First-principles data

According to r²SCAN+rVV10, Ba₈Rh₃Pt (R3̄m, rhombohedral) has a ρλ figure of merit along the worst transport axis of 31.4 ×10⁻¹⁶ Ω m². According to r²SCAN, FeCo₂Ni (P4/mmm, tetragonal) has a ρλ figure of merit along the worst transport axis of 7.71 ×10⁻¹⁶ Ω m² and a current spin polarization of 51 %.